Task: estimate the r2SCAN+rVV10 result for a free-standing (-111) slab of monoclinic (P21/c) ZrO2 with 6 cation layers (bare film, 1 Zr replaced by Ti per 44 Å², dopants in the central layers) (remark: not checked against measurements).
Answer: mean Δ bond vector, doped vs undoped, cation layer 1 from the surface, symmetrized over both faces 0.01 Å, mean Δ bond vector, doped vs undoped, cation layer 2 from the surface, symmetrized over both faces 0.03 Å and mean Δ bond vector, doped vs undoped, cation layer 3 from the surface, symmetrized over both faces 0.06 Å